First-principles data

SmRuGe [P4/nmm, no. 129] was studied in isotropic Eliashberg theory in r²SCAN, where its superconducting temperature by isotropic Eliashberg theory in r2SCAN, with any correction for spin-orbit coupling equals 0.7 K.

YZr2N3 [P-3m1] (spin-orbit: if heavy) was studied in isotropic Eliashberg theory in r²SCAN, where its superconducting temperature by isotropic Eliashberg theory in r2SCAN, with any correction for spin-orbit coupling equals 6.1 K.